DFT results

Pd2As (Cmc21, #36) | r²SCAN | nearest neighbours (Pd–As): 2.48 Å
FePSe (P21/c, #14) | r²SCAN | nearest neighbours (Fe–P): 2.29 Å | nearest neighbours (Fe–Se): 2.30 Å
ZrFeP (Pnma) | r²SCAN | nearest neighbours (Fe–P): 2.37 Å | nearest neighbours (Zr–P): 2.66 Å
Cu2MgIn2S5 (Cm, #8) | r²SCAN | nearest neighbours (Cu–S): 2.30 Å | nearest neighbours (Mg–S): 2.41 Å | nearest neighbours (In–S): 2.45 Å
In2Cr3O8 (C2/m, #12) | r2SCAN+U | nearest neighbours (Cr–O): 1.90 Å | nearest neighbours (In–O): 2.12 Å
Ba4Nb14O23 (Cmmm, #65) | r²SCAN | nearest neighbours (Nb–O): 1.99 Å | nearest neighbours (Ba–O): 2.84 Å
BiAlO3 (R3m, #160) | r²SCAN | nearest neighbours (Al–O): 1.86 Å | nearest neighbours (Bi–O): 2.24 Å
BaZn (Pm-3m, #221) | r²SCAN | nearest neighbours (Ba–Zn): 3.53 Å
Cd3Te2S (P3m1, #156) | r2SCAN+rVV10 | nearest neighbours (Cd–S): 2.53 Å | nearest neighbours (Cd–Te): 2.78 Å
CuHg2AlTe4 (Pmn21, #31) | r2SCAN+rVV10 | nearest neighbours (Cu–Te): 2.55 Å | nearest neighbours (Al–Te): 2.62 Å | nearest neighbours (Hg–Te): 2.82 Å
MgSe (R3m, #160) | r2SCAN+rVV10 | nearest neighbours (Mg–Se): 2.56 Å
Li2B3O4F3 (P212121, #19) | r²SCAN | nearest neighbours (B–O): 1.36 Å | nearest neighbours (B–F): 1.43 Å | nearest neighbours (Li–F): 1.84 Å
ordered ZrSb0.5P0.5 (P63/mmc, #194) | r²SCAN | nearest neighbours (Zr–P): 2.61 Å | nearest neighbours (Zr–Sb): 2.96 Å
Gd2CCl (R-3m, #166) | r²SCAN | nearest neighbours (Gd–C): 2.50 Å | nearest neighbours (Gd–Cl): 3.02 Å
Y3Ge6N11 (P4bm) | r²SCAN | nearest neighbours (Ge–N): 1.78 Å | nearest neighbours (Y–N): 2.31 Å
α-SrGe(PO4)2 | r²SCAN | nearest neighbours (P–O): 1.51 Å | nearest neighbours (Ge–O): 1.82 Å | nearest neighbours (Sr–O): 2.60 Å
BaAl2S4 (Cccm, #66) | r2SCAN+rVV10 | nearest neighbours (Al–S): 2.24 Å | nearest neighbours (Ba–S): 3.25 Å
TbCuB5O10 (Ibam, #72) | r²SCAN | nearest neighbours (B–O): 1.34 Å | nearest neighbours (Cu–O): 1.97 Å | nearest neighbours (Tb–O): 2.27 Å
Sr2NiTeO6 (I4/m, #87) | r2SCAN+U | nearest neighbours (Te–O): 1.92 Å | nearest neighbours (Ni–O): 2.06 Å | nearest neighbours (Sr–O): 2.59 Å
SmTaO4 (P2/c, #13) | r²SCAN | nearest neighbours (Ta–O): 1.87 Å | nearest neighbours (Sm–O): 2.35 Å
Sr4MnRuO8 (Cmmm, #65) | r2SCAN+U | nearest neighbours (Ru–O): 1.92 Å | nearest neighbours (Mn–O): 1.94 Å | nearest neighbours (Sr–O): 2.44 Å
aeschynite-type YCrWO6 | r2SCAN+U | nearest neighbours (W–O): 1.82 Å | nearest neighbours (Cr–O): 1.95 Å | nearest neighbours (Y–O): 2.29 Å
α-Li3N | r²SCAN | nearest neighbours (Li–N): 1.93 Å | nearest neighbours (Li–Li): 2.08 Å
Ba3Bi2MgO9 (P-3m1, #164) | r²SCAN | nearest neighbours (Bi–O): 2.05 Å | nearest neighbours (Mg–O): 2.10 Å | nearest neighbours (Ba–O): 2.94 Å
K2AgTaS4 (Fddd, #70) | r2SCAN+rVV10 | nearest neighbours (Ta–S): 2.29 Å | nearest neighbours (Ag–S): 2.55 Å | nearest neighbours (K–S): 3.31 Å
Ni3In2Se2 (R-3m, #166) | r²SCAN | nearest neighbours (Ni–Se): 2.27 Å | nearest neighbours (Ni–In): 2.71 Å
CdBeO2 (I-42d) | r²SCAN | nearest neighbours (Be–O): 1.66 Å | nearest neighbours (Cd–O): 2.22 Å
K2ZrO3 (Pnma) | r²SCAN | nearest neighbours (Zr–O): 1.91 Å | nearest neighbours (K–O): 2.66 Å
Sr2P2Se6 (P21/c, #14) | r2SCAN+rVV10 | nearest neighbours (P–Se): 2.18 Å | nearest neighbours (Sr–Se): 3.16 Å
ordered InSe0.25S0.75 (Pmn21, #31) | r2SCAN+rVV10 | nearest neighbours (In–S): 2.46 Å | nearest neighbours (In–Se): 2.58 Å
Ba2SiTe2S2 (P21/m, #11) | r2SCAN+rVV10 | nearest neighbours (Si–S): 2.13 Å | nearest neighbours (Si–Te): 2.51 Å | nearest neighbours (Ba–S): 3.20 Å
RbLuO2 (R-3m, #166) | r²SCAN | nearest neighbours (Lu–O): 2.26 Å | nearest neighbours (Rb–O): 2.89 Å